Simulation summary

| Formula | Space group | Case | Functional | Remark | Result |
|---|---|---|---|---|---|
| AlGa7P8 | No. 216 | - | an optimally tuned hybrid (PBE-based) | - | tuned short-range Hartree–Fock exchange fraction 25.6 %; ⟨r²⟩ − ⟨r⟩² of the Wannier function used for tuning 3.27 Å² |
| W3Fe2Li2O12(100) | No. 60 | - | DFT-r2SCAN | - | CO adsorption energy with the functional used in this calculation -0.46 eV |
| MnAgF4 | No. 14 | - | DFT-r2SCAN | - | formation energy -2.33 eV/atom |
| titanium orthosilicate (TiSiO4) | No. 216 | (111) surface plane | DFT-r2SCAN | may be polar | surface energy γ 1.37 J m⁻² |
| TaBSe | No. 63 | - | r2SCAN+rVV10 | - | mass density 10.15 g cm⁻³; signed distance to the hull of all other phases (positive above) 335 meV atom⁻¹; cohesive energy Ec 6.33 eV/atom; Fermi-level density of states 0.35 per eV per atom |
| TiGa4O8 | No. 12 | neutral O vacancy | DFT-r2SCAN | - | change in total supercell magnetisation on introducing a vacancy 0.00 Bohr magnetons |
| LiMnSi2O6 | P-1 | - | r2SCAN+U | - | mass density 3.37 g cm⁻³; signed distance to the hull of all other phases (positive above) 20 meV atom⁻¹ |
| carbon dioxide (CO2) | No. 205 | - | DFT-HSE06 | - | theoretical direct gap Eg^dir 8.73 eV |
| AlTi6Sb | No. 200 | - | DFT-r2SCAN | - | theoretical energy gap 0.00 eV |
| Ga9Pt2Ho3 | No. 71 | - | DFT-r2SCAN | −2.03 eV on another face | S adsorption energy (r2SCAN) -2.501 eV |
| ThRb2Si3O9 | No. 176 | - | DFT-HSE06 | - | theoretical direct gap Eg^dir 6.34 eV |
| CuCd2AlSeS3 | Cm | - | DFT-r2SCAN | - | ε∞ (r2SCAN) 6.10 |
| Ge2Te3(0001) | No. 162 | - | r2SCAN+rVV10 | - | E_vac − EF 5.07 eV |
| MgLa2Si2(110) | No. 127 | - | RPBE | - | ΔE_O (RPBE) -2.49 eV; E_ads of CO (RPBE) -1.27 eV; RPBE adsorption energy of O relative to that of CO -1.22 eV |
| GdICl2 | No. 12 | - | r2SCAN+rVV10 | - | formation energy -2.28 eV/atom |
| BaLiB3S6(11-1) | No. 9 | - | DFT-r2SCAN | - | surface energy γ 0.30 J m⁻² |